r2SCAN+rVV10 run on PtCoO2 (01-12) [R-3m]/Nb2Se9 (010) [P-1] stack (remark: this method failed a lab check: work of separation) finished: work of separation = 1.11 J/m²
r2SCAN+rVV10 run on InS (100) [Pnnm]/CuAlS2 (101) [I-42d] stack finished: work of separation = 0.324 J/m², smallest cross-interface atomic separation = 2.25 Å, interfacial dipole energy = 0.281 eV
r2SCAN+rVV10 run on Im-3m Na(110) on P-3m1 Ta2C(0001), fit 4 finished: work of separation = 1.54 J/m², smallest cross-interface atomic separation = 3.08 Å, contact potential difference Φ(film) − Φ(substrate) = -2.13 eV
r2SCAN+rVV10 run on Ni3Si (100) [Pm-3m]/Y2SiO5 (20-1) [C2/c] stack (remark: this method failed a lab check: work of separation) finished: work of separation = 1.49 J/m²